Calculated properties

crystal  system  method  remark  result
O vacancy near the interface of amorphous HfO2 on monolayer MoS2  a-HfO2 side, 5.2 Å from interface 1, site with 4 Hf nearest neighbors  HISS  one site in one model; a nearby site is lower; a lower state of another sort isn't counted; not converged with the cell's size; a lower structure may be missing; the same calculation in HSE06 missed its lab check  effective correlation energy U (charge +1) -0.56 eV
amorphous SiO2 with 4.1 OH/nm²  reaction O-H* + Ge2H6 → O-GeH2(GeH3)* + H2, 1.45 nm² surface unit cell  r²SCAN+rVV10  one patch of a glass that a learned potential made; the slab has a lower form  length of the new Ge-O bond in the product 1.82 Å
adsorbate-free monoclinic HfO2(-111) surface  ordered monolayer of the thiol C6HF5S (R-SH → RS* + H*, R = pentafluorophenyl, H* on a surface anion), molecular coverage 3.44 nm⁻², 3 per periodic cell  rev-vdW-DF2  this kind of calculation missed its lab check  monolayer thickness (from the uncoated surface's top atom to the molecules', not counting H) 5.8 Å
gaseous CuCp(OH)⁺  triplet, cation of: (cyclopentadienyl)(hydroxo)copper  ωB97X-D3(BJ)  -  Hirshfeld charge on the Cu atom 0.65 e; Hirshfeld charge on the cyclopentadienyl ligand 0.47 e; Hirshfeld charge on the hydroxo ligand -0.12 e; Hirshfeld spin population on the Cu atom 0.56; Hirshfeld spin population on the cyclopentadienyl ligand 0.98; Hirshfeld spin population on the hydroxo ligand 0.46